DFT results

Q: What does HSE06 hybrid DFT give for rhombohedral NiPtHf$_{2}$Ge$_{2}$ in R3m (on the lattice of Ti2PtNiGe2)?
A: The theoretical band gap is 1.15 eV.

Q: What does MS-B86bl give for tetragonal SnCdPb$_{2}$Te$_{4}$ in P4/mmm (P4mm order with 57% unlike pairs)?
A: The theoretical band gap is 0.00 eV.

Task: estimate the DFT (PBEsol) result for orthorhombic ordered NaSi$_{0.75}$Ge$_{0.25}$ in Pmm2 (+1% biaxial strain in the (010) plane, other dimensions held).
Answer: theoretical band gap 0.00 eV

Task: estimate the vdW-DF3-opt1 result for monoclinic SiH$_{4}$ in C2/c (at 8 GPa).
Answer: theoretical band gap 3.41 eV